Calculated properties

Formula & Space group & Case & Functional & Remark & Result & lab value \\
\hline
monoclinic ordered Hf$_{0.875}$Zr$_{0.125}$C & C2/m & - & DFT-PBEsol & - & electronic density of states near the Fermi level (within about 0.4 eV) 0.147 states/eV per atom & - \\
tetragonal Hf$_2$N$_4$TiV & P4mm & - & revTPSS & doubtful: it includes the strain energy of another functional's geometry & enthalpy of formation -1.60 eV per atom & - \\
monoclinic GeNiRuSi & Pm & -3% biaxial (001) strain at constant perpendicular cell length & DFT-PBE & doubtful & electronic density of states near the Fermi level (within about 0.2 eV) 0.280 states/eV per atom & - \\
tetragonal CoNi$_3$ & I4/mmm & - & DFT-r2SCAN & - & electronic density of states near the Fermi level (within about 0.2 eV) 1.149 states/eV per atom; average v$_F$ 2.825 10⁵ m/s; spin polarization P close to the Fermi level -76.78 %; largest atomic spin magnetic moment 1.918 Bohr magnetons & CoNi3 (Fm-3m): ordered moment 1.9 μB (for Co, neutron diffraction) \\